DFT (r2SCAN) run on Mo in Im-3m, C-O interstitial pair, 108-site cell, pair separation 2.64 Å, 2 common host neighbours, C with 6 and O with 4 Mo neighbours (remark: not checked against measurements; the interaction reaches far, so further shells and periodic images may matter) finished: binding energy (positive for attraction) = 0.393 eV